Relaxed structures from a DFT study of Zr on Si's site at the 30° Shockley partial in Si (Fd-3m)

They can include metastable forms and reference structures, such as a clean host or a free molecule. Learned potentials proposed many of the starting structures, and made any amorphous part.

The defect in the dipole's cell (Si575Zr, charge +2), relaxed in r2SCAN:
576
Lattice="20.5541 -18.8822 0.9265 19.5229 18.8822 -0.7957 0 0 15.3992" pbc="T T T"
Si 11.989 9.043 -0.314
Si 27.571 9.811 -0.277
Si 25.378 6.676 -0.17
Si 25.359 9.024 -0.187
Si 14.228 9.825 -0.208
Si 14.255 12.197 -0.193
Si 16.546 3.535 -0.078
Si 23.217 3.532 -0.055
Si 16.494 5.894 -0.149
Si 23.168 5.887 -0.119
Si 18.72 6.67 -0.121
Si 18.703 9.029 -0.142
Si 20.927 9.809 -0.139
Si 20.94 12.168 -0.115
Si 16.501 12.959 -0.125
Si 23.159 12.953 -0.142
Si 16.568 15.318 -0.051
Si 23.198 15.311 -0.077
Si 21.009 2.743 -0.034
Si 18.809 16.111 -0.03
Si 12.378 -0.41 0.142
Si 18.912 -0.398 0.091
Si 25.499 -0.415 0.119
Si 14.55 0.392 0.074
Si 21.119 0.387 0.078
Si 19.044 -2.754 0.19
Si 27.633 0.474 0.186
Si 12.422 -2.78 0.265
Si 25.744 -2.757 0.284
Si 28.084 -6.659 0.421
Si 10.289 -6.04 0.428
Si 10.284 -3.73 0.43
Si 8.05 -6.736 0.545
Si 30.318 -5.836 0.529
Si 30.326 -3.45 0.494
Si 5.882 -2.77 0.659
Si 32.592 -2.706 0.835
Si 5.962 -0.388 0.833
Si 3.798 0.416 0.923
Si 39.561 -0.404 1.048
Si 37.367 0.399 1.095
Si 4.067 2.77 1.156
Si 6.334 3.536 1.238
Si 32.8 -0.367 1.251
Si 6.377 5.9 1.321
Si 33.097 3.594 1.41
Si 33.123 5.932 1.464
Si 8.625 6.653 1.523
Si 30.88 2.86 1.604
Si 28.709 6.677 1.576
Si 28.691 9.024 1.612
Si 10.873 9.844 1.589
Si 9.189 -0.624 1.71
Si 10.948 2.699 1.682
Si 13.131 5.888 1.684
Si 15.353 9.039 1.73
Si 24.25 9.805 1.745
Si 13.17 3.523 1.767
Si 26.529 3.569 1.82
Si 19.836 5.885 1.815
Si 26.494 5.914 1.753
Si 15.362 6.675 1.759
Si 22.054 6.667 1.805
Si 22.034 9.022 1.784
Si 17.587 9.812 1.779
Si 17.609 12.172 1.802
Si 24.253 12.154 1.766
Si 19.838 12.955 1.817
Si 17.672 2.747 1.871
Si 24.335 2.751 1.874
Si 19.89 3.528 1.88
Si 19.898 15.313 1.889
Si 22.121 16.111 1.87
Si 15.594 -0.399 2.048
Si 22.222 -0.402 2.024
Si 28.807 -0.38 2.047
Si 11.246 0.372 2.038
Si 17.8 0.392 2.015
Si 24.408 0.396 2.019
Si 17.958 -16.116 2.077
Si 20.184 -15.319 2.063
Si 20.237 -12.961 2.146
Si 20.17 -3.539 2.125
Si 15.723 -2.756 2.133
Si 22.387 -2.755 2.139
Si 15.812 -12.169 2.194
Si 22.466 -12.178 2.166
Si 15.816 -9.818 2.225
Si 22.483 -9.818 2.2
Si 18.032 -9.033 2.192
Si 18.009 -6.678 2.183
Si 24.702 -6.679 2.235
Si 13.568 -5.915 2.239
Si 20.226 -5.895 2.178
Si 13.524 -3.558 2.192
Si 26.891 -3.531 2.249
Si 11.387 -9.083 2.334
Si 24.715 -9.04 2.251
Si 26.933 -5.892 2.319
Si 9.172 -2.884 2.321
Si 29.113 -2.71 2.345
Si 30.879 0.617 2.266
Si 29.199 -9.847 2.411
Si 11.373 -6.741 2.362
Si 31.45 -6.657 2.479
Si 6.944 -5.957 2.486
Si 6.963 -3.618 2.535
Si 33.7 -5.902 2.655
Si 33.752 -3.539 2.729
Si 7.261 0.37 2.688
Si 36.019 -2.771 2.803
Si 2.736 -0.403 2.839
Si 0.549 0.404 2.885
Si 36.296 -0.417 3.008
Si 34.127 0.387 3.083
Si 7.478 2.71 3.147
Si 34.196 2.764 3.284
Si 32.025 6.71 3.409
Si 9.747 3.438 3.538
Si 29.792 3.712 3.512
Si 9.75 5.83 3.482
Si 29.784 6.02 3.53
Si 11.99 9.037 3.541
Si 11.984 6.655 3.584
Si 14.23 9.814 3.647
Si 27.584 9.803 3.564
Si 14.312 2.742 3.734
Si 27.65 2.781 3.735
Si 16.488 5.891 3.702
Si 23.174 5.891 3.731
Si 18.715 6.669 3.731
Si 25.383 6.69 3.68
Si 18.703 9.028 3.708
Si 25.363 9.037 3.663
Si 20.927 9.81 3.712
Si 14.257 12.182 3.664
Si 20.946 12.169 3.734
Si 16.498 12.954 3.728
Si 23.168 12.955 3.707
Si 21.016 2.748 3.818
Si 16.537 3.531 3.775
Si 23.224 3.536 3.794
Si 16.56 15.313 3.802
Si 23.222 15.313 3.77
Si 18.798 16.108 3.822
Si 18.936 -0.394 3.944
Si 21.134 0.393 3.94
Si 27.688 0.416 3.93
Si 21.28 -16.111 3.983
Si 16.88 -15.316 4.025
Si 23.52 -15.316 4.011
Si 19.053 -2.749 4.041
Si 12.225 -0.428 4.048
Si 25.517 -0.396 3.961
Si 14.438 0.389 3.956
Si 16.916 -12.959 4.103
Si 23.577 -12.957 4.094
Si 19.135 -12.173 4.079
Si 19.143 -9.815 4.114
Si 21.367 -9.033 4.122
Si 21.347 -6.675 4.112
Si 16.9 -5.895 4.109
Si 23.572 -5.896 4.145
Si 16.845 -3.54 4.06
Si 23.519 -3.539 4.086
Si 12.415 -2.776 4.122
Si 25.739 -2.744 4.136
Si 25.818 -12.182 4.163
Si 12.506 -9.84 4.236
Si 25.842 -9.815 4.189
Si 14.711 -9.034 4.16
Si 14.69 -6.684 4.155
Si 28.082 -9.035 4.309
Si 28.091 -6.656 4.266
Si 10.246 -5.921 4.283
Si 10.225 -3.558 4.293
Si 30.346 -3.449 4.317
Si 8.046 -6.731 4.392
Si 30.329 -5.836 4.365
Si 5.925 -2.792 4.504
Si 32.637 -2.733 4.646
Si 6.142 -0.428 4.626
Si 3.936 0.396 4.731
Si 30.951 0.614 4.728
Si 39.527 -0.406 4.923
Si 33.011 -0.405 4.979
Si 37.343 0.399 4.973
Si 4.087 2.761 4.995
Si 6.348 3.526 5.072
Si 33.14 3.613 5.23
Si 6.385 5.895 5.162
Si 30.936 2.874 5.346
Si 33.141 5.95 5.312
Si 8.63 6.653 5.369
Si 10.871 9.852 5.439
Si 10.92 2.684 5.548
Si 13.122 5.877 5.54
Si 28.691 6.737 5.487
Si 28.683 9.067 5.491
Si 13.154 3.507 5.623
Si 26.494 5.915 5.599
Si 15.356 6.666 5.613
Si 15.352 9.031 5.585
Si 22.034 9.023 5.635
Si 17.586 9.808 5.63
Si 24.25 9.805 5.598
Si 24.249 12.153 5.623
Si 17.677 2.751 5.719
Si 24.34 2.754 5.728
Si 19.893 3.533 5.729
Si 26.535 3.564 5.651
Si 19.838 5.888 5.665
Si 22.056 6.669 5.654
Si 17.612 12.168 5.651
Si 19.841 12.954 5.665
Si 19.902 15.313 5.733
Si 22.128 16.112 5.711
Si 29.016 -0.344 5.754
Si 17.82 0.397 5.848
Si 17.963 -16.114 5.936
Si 20.186 -15.314 5.92
Si 15.625 -0.397 5.859
Si 22.247 -0.396 5.887
Si 24.446 0.401 5.877
Si 20.239 -12.956 5.999
Si 15.827 -12.155 6.041
Si 22.468 -12.169 6.019
Si 18.039 -9.025 6.044
Si 18.013 -6.67 6.038
Si 20.231 -5.889 6.031
Si 13.531 -3.556 6.042
Si 20.175 -3.532 5.98
Si 15.729 -2.753 5.976
Si 22.393 -2.749 5.994
Si 11.091 0.351 5.988
Si 15.824 -9.806 6.077
Si 22.488 -9.808 6.051
Si 24.721 -9.028 6.102
Si 24.715 -6.664 6.083
Si 13.575 -5.91 6.084
Si 26.922 -3.505 6.089
Si 11.388 -9.069 6.165
Si 11.378 -6.733 6.166
Si 26.949 -5.872 6.162
Si 29.157 -2.68 6.166
Si 29.2 -9.846 6.259
Si 31.446 -6.645 6.329
Si 6.941 -5.967 6.345
Si 9.147 -2.876 6.3
Si 6.947 -3.627 6.417
Si 33.698 -5.903 6.507
Si 33.75 -3.541 6.577
Si 2.793 -0.401 6.64
Si 7.096 0.399 6.642
Si 36.011 -2.768 6.656
Si 0.601 0.403 6.7
Si 36.23 -0.408 6.877
Si 34.049 0.418 6.934
Si 9.144 -0.622 6.956
Si 7.449 2.729 7.018
Si 34.174 2.779 7.136
Si 29.852 3.595 7.332
Si 9.743 5.838 7.335
Si 32.033 6.72 7.258
Si 9.731 3.448 7.395
Si 29.823 5.937 7.366
Si 11.979 6.66 7.436
Si 11.988 9.043 7.39
Si 27.572 9.813 7.436
Si 25.379 6.68 7.529
Si 25.36 9.028 7.513
Si 14.23 9.818 7.498
Si 14.259 12.186 7.514
Si 14.325 2.741 7.581
Si 27.668 2.811 7.572
Si 16.544 3.537 7.624
Si 23.222 3.534 7.644
Si 16.493 5.895 7.554
Si 23.17 5.888 7.582
Si 18.719 6.672 7.582
Si 18.703 9.031 7.561
Si 20.927 9.811 7.563
Si 20.939 12.169 7.588
Si 16.502 12.956 7.575
Si 23.158 12.954 7.56
Si 16.567 15.315 7.648
Si 23.197 15.311 7.626
Si 27.863 0.472 7.668
Si 21.014 2.746 7.667
Si 18.808 16.11 7.668
Si 21.293 -16.111 7.829
Si 12.374 -0.41 7.844
Si 18.92 -0.393 7.801
Si 25.655 -0.378 7.777
Si 14.545 0.393 7.777
Si 21.13 0.391 7.794
Si 16.87 -15.316 7.877
Si 23.531 -15.318 7.853
Si 23.583 -12.958 7.939
Si 19.135 -12.171 7.931
Si 16.84 -3.534 7.911
Si 23.541 -3.524 7.935
Si 19.049 -2.748 7.892
Si 16.915 -12.957 7.954
Si 25.824 -12.186 8.008
Si 19.149 -9.812 7.965
Si 25.846 -9.815 8.037
Si 14.709 -9.033 8.011
Si 21.373 -9.027 7.973
Si 14.683 -6.682 8.008
Si 21.358 -6.667 7.961
Si 16.894 -5.89 7.961
Si 23.586 -5.884 7.992
Si 12.422 -2.779 7.967
Si 25.772 -2.73 7.978
Si 12.496 -9.818 8.087
Si 28.09 -6.65 8.114
Si 10.29 -6.04 8.131
Si 10.284 -3.73 8.133
Si 28.083 -9.032 8.157
Si 30.32 -5.818 8.217
Si 30.343 -3.422 8.166
Si 8.05 -6.735 8.251
Si 5.882 -2.773 8.361
Si 32.622 -2.725 8.488
Si 5.958 -0.39 8.537
Si 3.794 0.415 8.629
Si 39.578 -0.406 8.745
Si 32.911 -0.391 8.808
Si 37.391 0.397 8.787
Si 4.067 2.77 8.857
Si 6.333 3.537 8.938
Si 6.377 5.903 9.02
Si 33.126 3.608 9.099
Si 33.14 5.944 9.163
Si 8.625 6.657 9.223
Si 30.901 2.923 9.287
Si 28.713 6.687 9.323
Si 28.693 9.032 9.335
Si 10.87 9.858 9.29
Si 9.186 -0.624 9.412
Si 10.947 2.699 9.382
Si 13.131 5.888 9.385
Si 26.502 5.91 9.442
Si 15.352 9.04 9.437
Si 24.251 9.804 9.448
Si 13.169 3.523 9.468
Si 26.54 3.563 9.502
Si 19.837 5.886 9.515
Si 15.361 6.676 9.463
Si 22.055 6.667 9.506
Si 22.035 9.022 9.485
Si 17.586 9.815 9.481
Si 17.606 12.176 9.506
Si 24.253 12.153 9.468
Si 19.835 12.958 9.519
Si 17.674 2.748 9.571
Si 24.35 2.751 9.569
Si 19.891 3.53 9.579
Si 19.89 15.317 9.592
Si 22.115 16.112 9.572
Si 15.592 -0.399 9.749
Si 22.297 -0.392 9.712
Si 28.884 -0.312 9.674
Si 11.243 0.372 9.74
Si 17.798 0.393 9.716
Si 24.516 0.4 9.695
Si 31.056 0.671 9.694
Si 17.967 -16.117 9.781
Si 20.19 -15.317 9.765
Si 20.241 -12.958 9.849
Si 20.181 -3.53 9.824
Si 15.723 -2.755 9.834
Si 22.401 -2.747 9.837
Si 15.825 -12.159 9.893
Si 22.471 -12.172 9.867
Si 15.824 -9.809 9.926
Si 22.49 -9.81 9.901
Si 18.039 -9.026 9.892
Si 18.017 -6.671 9.883
Si 24.715 -6.662 9.933
Si 13.569 -5.912 9.943
Si 20.235 -5.887 9.878
Si 13.525 -3.556 9.894
Si 11.389 -9.078 10.045
Si 24.723 -9.028 9.951
Si 26.95 -5.87 10.013
Si 26.91 -3.5 9.953
Si 9.171 -2.884 10.023
Si 29.138 -2.658 10.024
Si 29.199 -9.841 10.109
Si 11.375 -6.738 10.068
Si 31.45 -6.633 10.171
Si 6.945 -5.959 10.193
Si 6.963 -3.619 10.238
Si 33.701 -5.888 10.356
Si 33.747 -3.522 10.415
Si 7.259 0.37 10.389
Si 36.018 -2.761 10.498
Si 2.725 -0.401 10.547
Si 0.534 0.404 10.597
Si 36.307 -0.41 10.694
Si 34.126 0.373 10.727
Si 7.478 2.711 10.847
Si 34.178 2.744 10.989
Si 32.026 6.686 11.115
Si 9.746 3.44 11.238
Si 9.751 5.833 11.181
Si 29.806 5.941 11.25
Si 11.989 9.043 11.238
Si 29.844 3.611 11.279
Si 11.983 6.659 11.283
Si 14.226 9.827 11.35
Si 27.585 9.8 11.281
Si 14.313 2.741 11.433
Si 27.652 2.816 11.429
Si 16.489 5.89 11.403
Si 23.178 5.887 11.428
Si 18.716 6.669 11.431
Si 25.389 6.678 11.377
Si 18.703 9.029 11.408
Si 25.366 9.028 11.362
Si 20.927 9.811 11.411
Si 14.249 12.2 11.37
Si 20.945 12.17 11.434
Si 16.493 12.963 11.431
Si 23.167 12.955 11.407
Si 21.021 2.745 11.513
Si 16.538 3.53 11.474
Si 23.23 3.531 11.489
Si 16.545 15.324 11.507
Si 23.219 15.314 11.47
Si 18.786 16.112 11.526
Si 18.951 -0.395 11.63
Si 21.156 0.391 11.617
Si 21.278 -16.11 11.687
Si 16.864 -15.327 11.723
Si 23.519 -15.316 11.713
Si 19.054 -2.751 11.737
Si 12.224 -0.428 11.748
Si 25.61 -0.391 11.664
Si 14.436 0.389 11.655
Si 27.783 0.476 11.655
Si 16.909 -12.971 11.804
Si 23.578 -12.955 11.795
Si 19.129 -12.177 11.781
Si 19.142 -9.818 11.815
Si 21.367 -9.032 11.822
Si 21.351 -6.673 11.811
Si 16.899 -5.899 11.809
Si 23.578 -5.892 11.844
Si 16.845 -3.543 11.758
Si 23.526 -3.532 11.785
Si 12.414 -2.775 11.823
Si 25.752 -2.74 11.841
Si 25.82 -12.178 11.862
Si 12.506 -9.859 11.94
Si 25.846 -9.808 11.889
Si 14.708 -9.045 11.861
Si 14.69 -6.691 11.856
Si 28.087 -9.027 12.008
Si 28.087 -6.641 11.967
Si 10.246 -5.921 11.987
Si 10.225 -3.559 11.995
Zr 30.498 -0.541 11.97
Si 8.047 -6.734 12.1
Si 30.329 -5.823 12.068
Si 30.355 -3.413 12.065
Si 5.923 -2.79 12.203
Si 32.685 -2.659 12.343
Si 6.139 -0.427 12.326
Si 3.932 0.398 12.433
Si 39.49 -0.401 12.636
Si 33.013 -0.276 12.669
Si 37.292 0.403 12.693
Si 4.086 2.762 12.696
Si 6.348 3.527 12.772
Si 32.984 3.453 12.919
Si 6.386 5.897 12.861
Si 30.861 2.345 12.975
Si 33.087 5.83 13.007
Si 8.63 6.656 13.067
Si 10.872 9.858 13.134
Si 10.92 2.686 13.246
Si 13.122 5.878 13.237
Si 28.709 6.687 13.195
Si 28.691 9.03 13.195
Si 13.155 3.508 13.321
Si 26.496 5.905 13.301
Si 15.356 6.668 13.311
Si 15.351 9.034 13.282
Si 22.034 9.021 13.333
Si 17.585 9.81 13.328
Si 24.25 9.8 13.296
Si 24.25 12.149 13.321
Si 17.678 2.748 13.416
Si 24.335 2.751 13.428
Si 19.895 3.529 13.425
Si 26.528 3.556 13.363
Si 19.839 5.886 13.361
Si 22.057 6.666 13.35
Si 17.61 12.172 13.35
Si 19.839 12.956 13.364
Si 19.898 15.316 13.431
Si 22.125 16.113 13.41
Si 17.825 0.393 13.535
Si 17.948 -16.113 13.639
Si 20.176 -15.318 13.621
Si 15.628 -0.4 13.553
Si 22.248 -0.403 13.566
Si 24.447 0.396 13.555
Si 20.234 -12.96 13.7
Si 15.778 -12.22 13.739
Si 22.463 -12.173 13.718
Si 18.018 -9.052 13.743
Si 18.002 -6.691 13.736
Si 20.221 -5.902 13.729
Si 13.531 -3.561 13.741
Si 20.167 -3.542 13.676
Si 15.728 -2.756 13.674
Si 22.385 -2.757 13.689
Si 11.092 0.353 13.687
Si 15.799 -9.853 13.775
Si 22.484 -9.813 13.751
Si 24.717 -9.034 13.802
Si 24.708 -6.671 13.785
Si 13.573 -5.916 13.783
Si 26.91 -3.519 13.789
Si 28.862 -0.257 13.822
Si 11.387 -9.083 13.865
Si 11.377 -6.743 13.866
Si 26.941 -5.883 13.869
Si 29.121 -2.652 13.94
Si 29.201 -9.841 13.959
Si 31.446 -6.634 14.035
Si 6.938 -5.962 14.045
Si 9.147 -2.874 13.999
Si 6.946 -3.623 14.116
Si 33.687 -5.862 14.207
Si 33.731 -3.482 14.308
Si 2.783 -0.4 14.34
Si 7.099 0.401 14.339
Si 36.001 -2.752 14.37
Si 0.587 0.404 14.402
Si 36.155 -0.393 14.61
Si 9.146 -0.62 14.654
Si 33.946 0.433 14.725
Si 7.45 2.731 14.717
Si 34.138 2.787 14.835
Si 32.011 6.669 14.946
Si 29.883 3.412 14.955
Si 9.744 5.838 15.034
Si 9.732 3.449 15.094
Si 29.83 5.804 15.053
Si 11.981 6.66 15.132
Si 14.326 2.741 15.279
Si 27.645 2.805 15.297
Si 21.289 -16.111 15.528
Si 16.845 -15.322 15.576
Si 23.528 -15.32 15.552
Si 23.581 -12.96 15.638
Si 19.123 -12.179 15.629
Si 16.835 -3.543 15.609
Si 23.519 -3.544 15.632
Si 16.901 -12.967 15.653
Si 25.823 -12.19 15.707
Si 19.139 -9.822 15.664
Si 25.843 -9.821 15.737
Si 14.696 -9.057 15.707
Si 21.363 -9.038 15.672
Si 14.676 -6.7 15.705
Si 21.345 -6.68 15.66
Si 16.886 -5.902 15.659
Si 23.57 -5.901 15.694
Si 12.485 -9.857 15.781
Si 28.08 -9.039 15.859
